rev-vdW-DF2 run on the reaction Ni(tmeda)* → Ni(CH3N(CH2)CH2CH2N(CH3)CH3)* + H* on Al-terminated NiAl(100), tmeda: tetramethylethylenediamine (remark: the barrier may be too low, as DFT didn't follow the whole path) finished: carbon-hydrogen distance in the activated complex (bond being broken) = 1.52 Å, transition-state imaginary-mode wavenumber with immobile slab atoms, sign dropped = 1375 cm⁻¹, net Bader charge on the adsorbate in the activated complex = -2.22 e, ΔZPE‡ (forward) = -0.23 eV
r²SCAN ΔSCF on r²SCAN+rVV10 geometries run on TiN(111), with a full layer of NH in the places of the next N, surface Ti atom (bonded to 5 N, and to N of the adsorbate; 1.1 Å below the adsorbate-free surface's top heavy atom; one of 2 alike) beside adsorbed atomic N, coverage 1.08 per nm² (remark: its lab check passed, but had no case like this; an idealized termination; a bond of the surface opens) finished: Ti 2p3/2 core-level shift with respect to the substrate line = 0.04 eV, initial-state Ti 2p3/2 chemical shift referenced to the substrate signal = -0.20 eV, final-state (screening) contribution to the Ti 2p3/2 binding energy shift from the substrate line = 0.24 eV
DFT-HSE06 run on polar Pca2₁ phase of HfO₂ with 6.25 cat.% Mg and 6.25 cat.% W, stress-free, one quasi-random Hf28Mg2W2O64 cell (remark: not checked against measurements) finished: mean high-frequency relative permittivity = 4.46
LDA on r²SCAN+rVV10 geometries run on slab model of the monoclinic ZrO₂ (001) surface (P21/c, free-standing, 2 cation layers), with 2 × (O replaced by 2 F) on each face per 27 Å² cell (remark: not checked against measurements; the bare film is only metastable) finished: total-energy change per oxygen atom of the bare film replaced by 2 F, with uptake of HF and release of H₂O (exothermic if negative) = -2.548 eV
rev-vdW-DF2//r²SCAN+rVV10 run on WF6 adsorbed on chlorinated α-Al2O3(0001), with 5.1 terminal Cl and 5.1 bridging OH per nm², coverage 0.73 per nm², intact (remark: not checked against measurements; at best metastable, as a reacted form is lower in r2SCAN+rVV10) finished: E_slab+ads − E_slab − E_ads,free = -0.15 eV
HSE06 on r²SCAN+rVV10 geometries run on Ru-substituted 2H-WSe₂ (P63/mmc, 4.17% of W replaced, N_Ru = 6.7×10²⁰ cm⁻³), bulk layered crystal, periodic array of neutral dopants, at the undoped r2SCAN+rVV10 lattice, site symmetry mm2, no spin-orbit coupling (remark: not checked against measurements; another form is close in energy, and other methods may prefer it; other states lie between the host-like edges) finished: calculated energy gap change due to doping, between the band edges of host character = 0.060 eV, energy separation of filled and empty bands in the doped crystal at the calculated k-points = 0.835 eV
binary-encounter-Bethe (BEB) theory on Hartree-Fock orbitals with an ωB97M-V threshold run on gaseous Ni(Me-amd)2, name: bis(N,N'-dimethylacetamidinato)nickel (remark: not checked against measurements; its ionization threshold is unsure) finished: total electron-impact ionization cross section at the peak = 30.2 Å², peak position of the electron-impact ionization cross section = 83 eV
transition-state theory on rev-vdW-DF2 run on a single Zr adatom on bare β-Mo2N(001) (remark: the same calculation in r2SCAN+rVV10 missed its lab check on barriers) finished: hopping rate per path in the easiest direction at 25 °C = 29 s⁻¹, hopping rate per path in the easiest direction at 100 °C = 4200 s⁻¹, hopping rate per path in the easiest direction at 250 °C = 1.2e+06 s⁻¹, hopping rate per path in the easiest direction at 400 °C = 2.9e+07 s⁻¹
r²SCAN ΔSCF on r²SCAN+rVV10 geometries run on silanol-terminated SiO₂ (α-cristobalite, (101) face) with 4.9 single ≡Si–OH sites per nm², F atom (in a molecule with no bond to the surface; bonded to Br) of intact adsorbed BrF3, coverage 0.61 per nm² (remark: not checked against measurements; less sure, as electrons probably drifted into a level that the hole pulls down) finished: F 1s core-level shift relative to F bonded to Br in gas-phase BrF₃ (heavy-atom neighbor at 1.74 Å) = -1.73 eV, final-state (screening) part of the F 1s shift (relative to F bonded to Br in gaseous BrF3, 1.74 Å from its heavy neighbour) = -1.29 eV
r²SCAN on r²SCAN+rVV10 geometries run on bare Al(111) surface, adsorbed product of the step GaMe3 → GaMe2* + Me*, coverage 0.91 per nm² (remark: the product may have lower forms) finished: Φ (with adsorbate) = 4.11 eV
HSE06 on r²SCAN+rVV10 geometries run on antipolar orthorhombic (Pbca) Hf0.5Zr0.5O2 with S on 6.25% of the anion sites, stress-free, one quasi-random Hf16Zr16O60S4 cell (remark: not checked against measurements) finished: calculated electronic band gap (counting any defect levels) = 3.56 eV
HSE06 (partly with r²SCAN force constants) + T-matrix and Boltzmann transport run on diamond cubic Si, aluminum interstitial defect (Alᵢ), charge +2, 1 unpaired electron, no free-carrier scattering, 1e20 defects/cm³ (remark: the same calculation in r2SCAN missed its lab check on dopants that give free carriers; leaves out scattering by the defect's spin or reorientation) finished: average phonon-defect relaxation rate 1/τ at 1 THz, force-constant change only = 0.0065 ns⁻¹, average phonon-defect relaxation rate 1/τ at 1.5 THz, force-constant change only = 0.038 ns⁻¹, average phonon-defect relaxation rate 1/τ at 2 THz, force-constant change only = 0.16 ns⁻¹, average phonon-defect relaxation rate 1/τ at 3 THz, force-constant change only = 3.0 ns⁻¹, average phonon-defect relaxation rate 1/τ at 4 THz, force-constant change only = 32 ns⁻¹, average phonon-defect relaxation rate 1/τ at 6 THz, force-constant change only = 43 ns⁻¹
r²SCAN+rVV10 run on GeO₂ with an amorphous structure, reaction Ge-O + HCl → Ge-Cl + H-O of one molecule with one Ge-O bond, at one 1.74 Å bond picked as typical, with the attacked Ge bonded to 4 O, and the leaving O to 2 Ge at an angle of 127° to the bond (remark: a learned potential made the glass) finished: zero-point correction ΔE_ZPE for the intact molecule adjacent to the bond before reaction (vs. isolated molecule and pristine glass) = 0.04 eV
DFT-r2SCAN run on α-GaN, complex of a zinc atom occupying a gallium lattice site and a lithium interstitial defect (Zn_Ga–Liᵢ), in its lowest form at each charge (remark: not checked against measurements) finished: relaxation volume ΔV_rel of the 0 charge state = 5.7 Å3, rate of change of formation energy with (001) in-plane biaxial tensile strain at charge 0 = -114 meV/%, strain sensitivity of the defect formation energy under [100] uniaxial tensile stress, signed minimum over orientations (q = 0) = -41 meV/%, maximum ∂E_form/∂ε over orientations, uniaxial tension along [100] with lateral relaxation, charge state 0 = -33 meV/%
HSE06 on r²SCAN geometries run on Ga-Zn-O in the amorphous phase (Ga:Zn at. ratio 1:2), O atom (bonded to 2 Ga and 2 Zn; 2.99 Å from the defect) at an O vacancy (charge 0; the missing O was bonded to 3 Ga; nearest metals Ga at 1.4 Å, Ga at 1.7 Å, Ga at 2.4 Å, Zn at 3.4 Å and Zn at 3.7 Å) (remark: such values missed their lab check; a learned potential made the glass; includes a lasting rearrangement of the glass) finished: ¹⁷O quadrupolar coupling constant C_Q = -3.52 MHz
r²SCAN-D4//rev-vdW-DF2 run on solid Sr(hmds)2(tmeda), molecular crystal, space group C2/c, 2 formula units per primitive cell (remark: the same calculation in rev-vdW-DF2 missed its lab check on differences between like compounds) finished: vibrationless sublimation energy Δ_subE at 0 K = 144.5 kJ/mol, latent heat of sublimation at 298 K, estimated by subtracting 2RT from the static energy = 139.6 kJ/mol, static sublimation energy (D4 dispersion term only) = 94.3 kJ/mol
harmonic transition-state theory on RPBE//rev-vdW-DF2 run on reaction Cu(acac)2* → Cu(CH3C(O)CHC(CH2)O)(acac)* + H* on Al-terminated θ-CuAl2(001) precovered with 16.4 H per nm², 1.83 nm² cell, acac: acetylacetonate (remark: the barrier may be too high, as the path starts above the reactants' lowest state; the surface itself rearranges; the layer rearranges into a higher form than its reference, and a lower one may exist; may include a further rebuilding of the surface; may be too fast, as any rise to the separated fragments isn't counted) finished: log₁₀ of the reaction probability per gas-surface collision at 300 °C, without blocking by the layer = -15.0
LAK ΔSCF on r²SCAN geometries run on In-Zn-O in the amorphous phase (In:Zn at. ratio 5:1), In atom (neighbours O at 2.09, 2.13, 2.18, 2.18 and 2.18 Å; H at 1.87 Å; nearest metal In at 3.13 Å; 1.87 Å from the defect) at an O vacancy with one H 3.7 Å away (charge -1; as H on metal; the missing O was bonded to 3 In; the metals nearest to the vacant site are In at 1.9 Å, In at 2.0 Å, In at 2.4 Å, In at 2.7 Å and Zn at 4.0 Å) (remark: not checked against measurements; a learned potential made the glass; the structure isn't a minimum in HSE06; it may ionize in a larger cell; metals trap two of the electrons, and in HSE06 such forms are almost never as stable as charge +1; without the cell's charged background, about 0.2 eV higher per unit of positive charge) finished: In 3d core-level binding energy shift relative to the In average in the defect-free film = -0.69 eV
DFT-PBEsol run on an NbOI2-type monolayer of ZrOI2, relaxed from a polar start (remark: the same calculation in r2SCAN+rVV10 missed its lab check; it has no polar well) finished: ferroelectric displacement of the metal cations along the M–O chain axis = 0.000 Å
ωB97M-V/SMD//B3LYP-D4 run on aqueous cleavage of the Si-Ge bond of Si(OH)-Ge at a corner of a ten-atom cage cut from silicon and capped with H, as on a (111) face, with Si elsewhere (a cluster model of SiGe) by water, 3 further explicit waters, in pure water, direct path with no adduct (remark: this method missed its lab check) finished: ΔEel(separated reactants → reactant complex) = -34.6 kJ/mol, electronic energy of the first transition state relative to the separated reactants (Si-O forms, Si-Ge breaks and H transfer) = 24.8 kJ/mol, electronic energy of the post-cleavage intermediate (new group on the central atom) minus the sum of the electronic energies of the isolated reactants = 22.4 kJ/mol, relative electronic energy of TS2 (H transfer, separated reactants as zero) = 37.3 kJ/mol, ΔE_elec of the product complex vs. separated reactants = -87.1 kJ/mol
PBE0-D3(BJ) on r²SCAN+rVV10 geometries run on La₂Si₂O₇ with an amorphous structure, reaction Si-O + H2 → Si-H + H-O of one molecule with one Si-O bond, at one 1.63 Å bond picked as typical, with the attacked Si bonded to 4 O, and the leaving O to 1 Si and 2 La at angles of 103° and 134° to the bond (remark: barely checked against measurements; a learned potential made the glass; other bonds change too; probably about 0.2 eV too low, to judge by coupled cluster on molecules; the search is unsure in glasses with a metal; the highest of 2 saddles; includes the molecule's move from another atom, where it may react more easily) finished: energy barrier relative to the most stable pre-reaction complex at the bond = 1.94 eV
DD-RSH-CAM run on ordered Mg₀.₅Zn₀.₅Se (P4̄m2), tantalum interstitial defect (Taᵢ), an ordered alloy (remark: a lower state may be missing; spin-orbit coupling matters here, and is left out; less sure for a partly filled d or f shell; a charge may not be stable; this method missed its lab check) finished: (4+/3+) thermodynamic transition level above the valence band edge = 0.14 eV, (4+/3+) thermodynamic transition level below the conduction band edge = 3.62 eV
DD-r²SCAN run on monoclinic HfO2 (P21/c), W on Hf's site next to interstitial H, net spin 1 μB at charge -2 and 0 μB at charge -3 (remark: such barriers missed their lab check, and real ones can be far lower) finished: ΔEb for electron capture, q = -2 (classical, from potential energy curves along the configuration coordinate) = 0.00 eV, Marcus barrier for conduction-band electron capture by the -2 charge state = 0.00 eV
PBEsol on rescaled r²SCAN geometries run on CZr (Fm3̄m), boron interstitial defect (Bᵢ), under 1 bar each of B2H6 and H2, if no compound forms (remark: not checked against measurements) finished: log₁₀ solubility of B (B/host atomic ratio) at 100 °C = -24.8, log₁₀ solubility of B (B/host atomic ratio) at 400 °C = -11.3, log₁₀ solubility of B (B/host atomic ratio) at 800 °C = -4.9
PBEsol (partly with r²SCAN force constants) + T-matrix and Boltzmann transport run on ZnInGaO4 (R3m), Pt on Ga's site, ordered model, neutral, 1 unpaired electron, averaged over directions (remark: the same calculation in r2SCAN missed its lab check; leaves out scattering by the defect's spin or reorientation; the real, disordered material conducts heat much less well) finished: lattice thermal conductivity κL (300 K, 1e17 defects/cm³) = 22.7 W m⁻¹ K⁻¹, phonon heat conductivity for 1 × 10¹⁸ defects per cubic centimetre at room temperature = 22.5 W m⁻¹ K⁻¹, lattice thermal conductivity at room temperature for a defect concentration of 1 × 10¹⁹ cm⁻³ = 20.7 W m⁻¹ K⁻¹, phononic thermal conductivity at room temperature with 1 × 10²⁰ defects per cubic centimeter = 14.7 W m⁻¹ K⁻¹, κL at room temperature with 1 × 10²¹ defects/cm³ = 7.08 W m⁻¹ K⁻¹
rev-vdW-DF2 run on SiH₄ on the Si-terminated (111) surface of CoSi₂ precovered with 5.4 Co/nm², 1.12 nm² cell (remark: this method missed its lab check on clean surfaces; an adsorbed state may be short-lived; it may split as it lands) finished: chemisorption or physisorption energy (negative if bound) = -1.71 eV
r²SCAN+rVV10//rev-vdW-DF2 run on the reaction HCOOH* → HCO* + OH* on Pt(111) (remark: not checked against measurements) finished: ΔE_rxn (species adsorbed separately) = 0.58 eV
r²SCAN with HSE06 band edges run on zinc-blende AlP (F4̄3m), manganese atom occupying an aluminum lattice site (Mn_Al) (remark: less sure for a partly filled d or f shell; this method missed its lab check) finished: (1+/0) thermodynamic transition level above the valence band edge = 0.44 eV, (1+/0) thermodynamic transition level below the conduction band edge = 1.84 eV, (0/1-) thermodynamic transition level above the valence band edge = 0.96 eV, (0/1-) thermodynamic transition level below the conduction band edge = 1.32 eV
r²SCAN on r²SCAN+rVV10 geometries run on bare Mo(110) surface, C atom (bonded to 3 H and C; one of 4 alike) of intact adsorbed SiH2(NEt2)2, coverage 0.65 per nm² (remark: at best metastable, as a reacted form is lower) finished: Bader charge on C in the ground state = 0.03 e, Bader charge on C in the core-hole state, including the charge of the hole = -1.12 e, gain in QTAIM electron population of the adsorbate due to the core hole (exaggerates the charge transfer) = 0.44, difference between the highest and lowest initial-state C 1s shifts of like atoms = 0.15 eV
binary-encounter-Bethe (BEB) theory on G0W0 levels//ωB97X-D3(BJ) run on gaseous CHClBr, name: bromochloromethyl radical (remark: this method missed its lab check) finished: total electron-impact ionization cross section at the peak = 9.99 Å²
rev-vdW-DF2//r²SCAN+rVV10 run on pristine Co(0001) surface, reaction BCl3 → BCl2* + Cl* (dissociative adsorption), 0.84 nm² cell (remark: r2SCAN+rVV10 missed its lab check on barriers) finished: surface reaction barrier from the adsorbed reactant, E_act = 0.05 eV, TS energy vs. separated reactants = -1.20 eV, reverse reaction barrier = 0.56 eV, max(Ej − Ei) over all states i and later states j of the reaction path = 0.05 eV
r²SCAN+rVV10 run on H-terminated AlN(0001) apart from the reaction site, reaction NH3(g) + C2H5* → NH2* + C2H6(g) (exchange with a surface group; the molecule's H atom bonds to the surface group's C atom, and the rest of the molecule stays on the surface) at a surface Al atom, H on three top atoms in four, a neighbouring Al bears H, 1.00 nm² cell (remark: not checked against measurements) finished: adsorption energy before reaction, E(adsorbed) − E(separated) = -2.56 eV, ΔE_rxn from the separated reactants to the separated products = -1.41 eV, E_rxn with the gaseous product still adsorbed, relative to the separated reactants = -2.08 eV, energy cost of desorbing the gaseous product from the surface = 0.67 eV